DFT results

When BiSn12Zn12As6P17 (C2) is calculated with r2SCANh, the net magnetic moment μ is 0.00 μB/atom.